{"formula": "glassy InGaZnO4", "case": "O atom (bonded to 1 In, 1 Ga and 2 Zn; 2.95 Å from the defect) at an O vacancy holding two H (charge 0; as two H on metals; the missing O was bonded to 1 In and 2 Ga; nearest metals Ga at 2.0 Å, Ga at 2.0 Å, In at 2.4 Å, Zn at 2.9 Å and Zn at 3.0 Å)", "xc": "LAK on r2SCAN geometries", "remark": "such values missed their lab check; a learned potential made the glass", "¹⁷O quadrupole coupling constant (C_Q) [MHz]": -2.38}
{"formula": "sapphire (Al2O3)", "case": "C_i center, net magnetization 0 μB (q = 0), 1 μB (q = -1)", "xc": "r²SCAN", "remark": "a lower electronic state was found; such values missed their lab check", "Franck–Condon energy E_FC in final charge state 0, from the ground-state geometry of initial charge state -1 [eV]": 1.70, "HR factor, q = 0, starting at the q = -1 geometry": 32, "effective phonon frequency ħΩ for charge state 0 in the 0/-1 configuration coordinate diagram [meV]": 47, "Franck–Condon energy E_FC in final charge state -1, from the ground-state geometry of initial charge state 0 [eV]": 1.68, "HR factor, q = -1, starting at the q = 0 geometry": 32, "effective phonon frequency ħΩ for charge state -1 in the 0/-1 configuration coordinate diagram [meV]": 46}
{"formula": "isolated neutral H–Rb atom pair", "case": "ΔE = E_pair − ΣE_atom, lowest electronic state identified", "xc": "scalar-relativistic LDA", "remark": "not checked against measurements", "E_int at R = 0.6 Å [eV]": 62.08, "E_int at R = 0.7 Å [eV]": 38.76, "E_int at R = 0.8 Å [eV]": 25.10, "E_int at R = 0.9 Å [eV]": 16.73, "E_int at R = 1 Å [eV]": 11.33, "E_int at R = 1.1 Å [eV]": 7.623}
{"formula": "GaAs", "case": "K_i center, optimal growth conditions for doping, K at -0.81 eV on a chemical-potential scale where the pure element is 0", "xc": "r2SCAN with HSE06 band edges", "remark": "a lower state may be missing; not checked against measurements", "formation energy E_f of the defect with charge +1 for a Fermi level at the top of the valence band [eV]": 2.58, "formation energy with the Fermi level at midgap [eV]": 3.26}
{"formula": "gaseous RhH(CO)3⁺", "case": "doublet, cation of: tricarbonylhydridorhodium", "xc": "ωB97X-D3(BJ)", "lowest net spin N_α − N_β on one CO ligand (Hirshfeld partitioning)": 0.00, "max. Hirshfeld spin population per carbonyl ligand": 0.01}
{"formula": "an adlayer of atomic I on Ir(111)", "case": "1.03 nm² cell", "xc": "rev-vdW-DF2", "work function of the adsorbate-covered surface at 6.8 per nm² [eV]": 4.69, "mean Bader charge per adsorbate at 6.8 per nm² [e]": -0.04, "work function of the adsorbate-covered surface at 7.8 per nm² [eV]": 4.88, "mean Bader charge per adsorbate at 7.8 per nm² [e]": -0.03, "work function of the adsorbate-covered surface at 8.7 per nm² [eV]": 4.67, "mean Bader charge per adsorbate at 8.7 per nm² [e]": -0.03}
{"formula": "α-cristobalite SiO2(101) with 4.9 single silanols per nm²", "case": "etch step (*O)2(*S)SiF + H2O(g) → (*O)2SiF(OH) + *SH (H2O breaking the Si-S back bond; S in place of one of the site's O neighbours), 1.63 nm² cell", "xc": "r2SCAN+rVV10", "remark": "charges from the smooth valence density", "Bader charge Q_B (reacting Si, TS) [e]": 3.17, "Bader charge Q_B (reacting S, TS) [e]": -1.10, "Bader charge Q_B (reacting O, TS) [e]": -1.39, "Bader charge Q_B (reacting H, TS) [e]": 0.42}
{"formula": "an extra Cd atom in amorphous SiO2", "case": "charge +1, Fermi level at mid-gap, mean over cells' lowest sites", "xc": "DD-PBE0 on r2SCAN geometries", "remark": "not checked against measurements; a learned potential made the glass", "incorporation energy relative to an isolated Cd atom [eV]": 0.19}